Formula  Case  Method  Remark  Thermochemical reaction threshold ΔE(0 K) [eV]
gas-phase dissociative electron attachment e⁻ + Hf(MeCp)(NMe2) → Hf(NMe2) + MeCp⁻  -  r²SCAN-D4//ωB97X-D3(BJ)  not checked against measurements; a ground state's spin is unsure  2.59
gas-phase ion-pair formation e⁻ + Fe(CO)4(NCMe) → Fe(CO)3(NCMe)⁻ + CO⁺ + e⁻  NCMe: acetonitrile  B2GP-PLYP-D3(BJ)//ωB97X-D3(BJ)  not checked against measurements; the double hybrid and the other functionals disagree; spin-contaminated  16.55
dissociation of an isolated CrO2(NH2)2 molecule into CrO(NH2)2 and O⁻ upon capture of a free electron  -  PBE0-D3(BJ)//ωB97X-D3(BJ)  not checked against measurements; the double hybrid and the other functionals disagree; a structure keeps a stray imaginary mode  3.02
gas-phase dissociative electron attachment e⁻ + Ta(O)Me → TaMe⁻ + O  -  B2GP-PLYP-D3(BJ)//ωB97X-D3(BJ)  not checked against measurements  7.68